transition-state theory on r2SCAN+rVV10 gives one adsorbed Ni atom on an W(100) substrate (remark: this method missed its lab check on barriers; a lower route may have been missed; the slab's magnetism may be an artefact) a surface-diffusion hop rate per path, lowest-barrier direction, 25 °C of 2.5e-06 s⁻¹, a surface-diffusion hop rate per path, lowest-barrier direction, 100 °C of 0.012 s⁻¹, a surface-diffusion hop rate per path, lowest-barrier direction, 250 °C of 170 s⁻¹ and a surface-diffusion hop rate per path, lowest-barrier direction, 400 °C of 35000 s⁻¹. transition-state theory on RPBE with PBEsol's prefactor predicts that a single Co adatom on Rh(111) with both in-plane lattice constants reduced by 3% (remark: not checked against measurements; only a scale, as the barrier is under 3 kT) has a surface-diffusion hop rate per path, lowest-barrier direction, 250 °C of 1.6e+11 s⁻¹ and a surface-diffusion hop rate per path, lowest-barrier direction, 400 °C of 2.9e+11 s⁻¹. transition-state theory on PBEsol with r2SCAN+rVV10's prefactor gives a single Ag adatom on Ir(111) under 3% of biaxial compression (remark: not checked against measurements; only a scale, as the barrier is under 3 kT) a surface-diffusion hop rate per path, lowest-barrier direction, 250 °C of 1.4e+11 s⁻¹ and a surface-diffusion hop rate per path, lowest-barrier direction, 400 °C of 2.3e+11 s⁻¹. transition-state theory on r2SCAN+rVV10 gives an isolated silver adatom on a two-layer pseudomorphic silver film on the (110) surface of molybdenum (remark: not checked against measurements; probably depends on the cell's size; the added element's arrangement is assumed) a surface-diffusion hop rate per path, lowest-barrier direction, 25 °C of 1.6e+08 s⁻¹, a surface-diffusion hop rate per path, lowest-barrier direction, 100 °C of 1.1e+09 s⁻¹, a surface-diffusion hop rate per path, lowest-barrier direction, 250 °C of 9.4e+09 s⁻¹ and a surface-diffusion hop rate per path, lowest-barrier direction, 400 °C of 3.1e+10 s⁻¹. transition-state theory on r2SCAN+rVV10 gives an adsorbed Ta monomer on Ti(0001) stretched biaxially by 3% (remark: not checked against measurements; functionals disagree on its spin; the prefactor is assumed, and may be tenfold off; only a scale, as the barrier is under 3 kT) a surface-diffusion hop rate per path, lowest-barrier direction, 25 °C of 1.2e+12 s⁻¹, a surface-diffusion hop rate per path, lowest-barrier direction, 100 °C of 2e+12 s⁻¹, a surface-diffusion hop rate per path, lowest-barrier direction, 250 °C of 4.2e+12 s⁻¹ and a surface-diffusion hop rate per path, lowest-barrier direction, 400 °C of 6.7e+12 s⁻¹. transition-state theory on PBEsol with r2SCAN+rVV10's prefactor predicts that an adsorbed Al monomer on Au(111) stretched biaxially by 3% (remark: not checked against measurements; the adatom is metastable, as it's lower once it enters or rearranges the surface; only a scale, as the barrier is under 3 kT) has a surface-diffusion hop rate per path, lowest-barrier direction, 250 °C of 3.9e+11 s⁻¹ and a surface-diffusion hop rate per path, lowest-barrier direction, 400 °C of 7.1e+11 s⁻¹. transition-state theory on PBEsol predicts that one adsorbed H atom on an Pd(100) substrate (remark: the same calculation in r2SCAN+rVV10 missed its lab check on barriers; only a scale, as the barrier is under 3 kT) has a surface-diffusion hop rate per path, lowest-barrier direction, 25 °C of 3.5e+10 s⁻¹, a surface-diffusion hop rate per path, lowest-barrier direction, 100 °C of 8.8e+10 s⁻¹, a surface-diffusion hop rate per path, lowest-barrier direction, 250 °C of 2.3e+11 s⁻¹ and a surface-diffusion hop rate per path, lowest-barrier direction, 400 °C of 3.8e+11 s⁻¹. transition-state theory on RPBE with r2SCAN+rVV10's prefactor gives a single Mo adatom on Ag(111) under 1.5% of biaxial tension (remark: not checked against measurements; only a scale, as the barrier is under 3 kT) a surface-diffusion hop rate per path, lowest-barrier direction, 25 °C of 4e+11 s⁻¹, a surface-diffusion hop rate per path, lowest-barrier direction, 100 °C of 5e+11 s⁻¹, a surface-diffusion hop rate per path, lowest-barrier direction, 250 °C of 6.4e+11 s⁻¹ and a surface-diffusion hop rate per path, lowest-barrier direction, 400 °C of 7.3e+11 s⁻¹. transition-state theory on RPBE with r2SCAN+rVV10's prefactor gives one adsorbed N atom on an Al(110) substrate (remark: the same calculation in r2SCAN+rVV10 missed its lab check on barriers) a surface-diffusion hop rate per path, lowest-barrier direction, 25 °C of 310 s⁻¹, a surface-diffusion hop rate per path, lowest-barrier direction, 100 °C of 41000 s⁻¹, a surface-diffusion hop rate per path, lowest-barrier direction, 250 °C of 1.1e+07 s⁻¹ and a surface-diffusion hop rate per path, lowest-barrier direction, 400 °C of 2.5e+08 s⁻¹. transition-state theory on HSE06//r2SCAN+rVV10 with r2SCAN+rVV10's prefactor predicts that a single In adatom on clean AlN(10-10) (remark: the same calculation in r2SCAN+rVV10 missed its lab check on barriers; only a scale, as the barrier is under 3 kT) has a surface-diffusion hop rate per path, lowest-barrier direction, 400 °C of 1.1e+11 s⁻¹. transition-state theory on r2SCAN+rVV10 predicts that a single Ti adatom on Ta(110) with both in-plane lattice constants reduced by 3% (remark: not checked against measurements; functionals disagree on its spin; only a scale, as the barrier is under 3 kT) has a surface-diffusion hop rate per path, lowest-barrier direction, 250 °C of 1.6e+11 s⁻¹ and a surface-diffusion hop rate per path, lowest-barrier direction, 400 °C of 2.7e+11 s⁻¹. transition-state theory on PBEsol gives an adsorbed Ru monomer on Pt(111) stretched biaxially by 3% (remark: not checked against measurements) a surface-diffusion hop rate per path, lowest-barrier direction, 25 °C of 9100 s⁻¹, a surface-diffusion hop rate per path, lowest-barrier direction, 100 °C of 510000 s⁻¹, a surface-diffusion hop rate per path, lowest-barrier direction, 250 °C of 5e+07 s⁻¹ and a surface-diffusion hop rate per path, lowest-barrier direction, 400 °C of 6.4e+08 s⁻¹. transition-state theory on rev-vdW-DF2 predicts that Ti/β-Mo2N(001) (single adatom, clean surface) (remark: the same calculation in r2SCAN+rVV10 missed its lab check on barriers) has a surface-diffusion hop rate per path, lowest-barrier direction, 25 °C of 4100 s⁻¹, a surface-diffusion hop rate per path, lowest-barrier direction, 100 °C of 270000 s⁻¹, a surface-diffusion hop rate per path, lowest-barrier direction, 250 °C of 3.1e+07 s⁻¹ and a surface-diffusion hop rate per path, lowest-barrier direction, 400 °C of 4.3e+08 s⁻¹. transition-state theory on r2SCAN+rVV10 with RPBE's prefactor gives a single Sn adatom on Fe(100) (remark: this method missed its lab check on barriers) a surface-diffusion hop rate per path, lowest-barrier direction, 25 °C of 0.00014 s⁻¹, a surface-diffusion hop rate per path, lowest-barrier direction, 100 °C of 0.25 s⁻¹, a surface-diffusion hop rate per path, lowest-barrier direction, 250 °C of 1300 s⁻¹ and a surface-diffusion hop rate per path, lowest-barrier direction, 400 °C of 150000 s⁻¹. transition-state theory on r2SCAN+rVV10 gives a single F adatom on clean NiAl(110) (remark: this method missed its lab check on barriers; only a scale, as the barrier is under 3 kT) a surface-diffusion hop rate per path, lowest-barrier direction, 100 °C of 1.5e+11 s⁻¹, a surface-diffusion hop rate per path, lowest-barrier direction, 250 °C of 3.3e+11 s⁻¹ and a surface-diffusion hop rate per path, lowest-barrier direction, 400 °C of 5.2e+11 s⁻¹. transition-state theory on rev-vdW-DF2 gives a single Zn adatom on TiN(111), with a full layer of O in the places of the next N (remark: the same calculation in r2SCAN+rVV10 missed its lab check on barriers; the search for paths was incomplete; a saddle lies slightly off the traced path; an idealized termination; the prefactor is assumed, and may be tenfold off; only a scale, as the barrier is under 3 kT) a surface-diffusion hop rate per path, lowest-barrier direction, 25 °C of 4.2e+12 s⁻¹, a surface-diffusion hop rate per path, lowest-barrier direction, 100 °C of 5.7e+12 s⁻¹, a surface-diffusion hop rate per path, lowest-barrier direction, 250 °C of 8.7e+12 s⁻¹ and a surface-diffusion hop rate per path, lowest-barrier direction, 400 °C of 1.2e+13 s⁻¹.